Within r2SCAN, Sc4PtGeO (space group Cmcm) is found to have an unscreened free-carrier plasma energy ħω_p of 1.28 eV, a minimum unscreened ħω_p over polarizations of 0.73 eV, a lowest bulk plasmon energy of 9.46 eV, a solar absorptance at zero transmittance of 51 %, a VLT (10 nm film) of 28 % and a hyperbolic spectral bandwidth Δ(ħω) of 0.00 eV.